Simulation summary

Compound & Symmetry & System & Method & Remark & Result \\
\hline
rhombohedral Ga$_{2}$Tl$_{2}$S$_{3}$Se & #160 & - & HSE06+D3(BJ) & - & calculated direct band gap 0.832 eV \\
rhombohedral CaSrCsO$_{6}$Br & #146 & - & hybrid DFT (HSE06) & doubtful & harmonic mean of the directional hole effective masses 3.676 m_0 \\
tetragonal GaAuS$_{2}$ & #122 & - & hybrid DFT (HSE06) & doubtful: two programs disagree under PBEsol & real part of the complex refractive index at 589 nm 2.763; k at 589 nm 0.208; k at 193 nm 1.346 \\
rhombohedral Cr$_{3}$N$_{2}$ & #167 & - & MS-PBEl & - & atomic volume 9 Å³/atom \\
orthorhombic AsInO$_{3}$ & #62 & - & hybrid DFT (HSE06) & - & calculated E$_{g}$ 3.3 eV \\
orthorhombic PbPd$_{7}$Sb$_{2}$ & #69 & - & AM05 & - & N(E) within ~0.2 eV of E$_{F}$ 0.328 states/eV per atom \\
OsHBr2Cl4 & C2/m & - & Hartree-Fock & - & magnetization M 0.4 μB/atom \\
thortveitite-type In$_{2}$Si$_{2}$O$_{7}$ & - & +1.6% [001] uniaxial strain, lateral dimensions fixed & LAK & - & calculated E$_{g}$ 3.7 eV \\
Zr6CN4O & C2 & +3% biaxial strain in the (001) plane & DFT (r2SCAN) & - & a-axis length 5.811 Å; lattice parameter b 10.09 Å; unit cell dimension c 5.561 Å; ρ$_{calc}$ 6.858 g/cm^3; average nearest-neighbour interatomic distance 2.276 Å; shortest C–neighbor distance in the first coordination shell 2.256 Å \\
orthorhombic HfCl$_{2}$ & #42 & - & r²SCANh+SOC & - & calculated direct band gap 2.301 eV \\
pyrite-type PbO$_{2}$ & #205 & uniaxial strain ∥ [111]: +2% & SevenNet-0 (machine-learned potential) & - & energy relative to the unstrained structure 2.281 meV/atom; uniaxial normal stress (compression negative) 2.667 GPa \\
Ag7Cd & Fm-3m & - & SCAN+rVV10 & - & formation enthalpy 0.0 eV/atom \\
AlB2-type NbB2 & P6/mmm & +3.6% biaxial strain in the (10-10) plane, other dimensions held & PBEsol+DMFT & - & highest long-lived on-site d-electron moment in the paramagnetic (PM) phase 0.095 μB; highest instantaneous on-site magnetic moment of the d electrons 1.683 μB; quasi-particle mass in units of the bare band mass 1.077 \\
tetragonal AlCu$_{3}$Ag$_{4}$ & #139 & uniaxial strain ∥ [001]: +3.6% & vdW-DF3-opt2 & - & N(E) within ~0.2 eV of E$_{F}$ 0.287 states/eV per atom \\
monoclinic In$_{2}$BNP$_{2}$ & #8 & - & SevenNet-l3i5 (machine-learned potential) & - & lowest zone-center optical phonon frequency (negative if imaginary) 68.48 1/cm \\
rhombohedral TlAgNa$_{2}$F$_{6}$ & #146 & - & vdW-DF3-opt1 & doubtful & harmonic mean of the directional hole effective masses 6.233 m_0 \\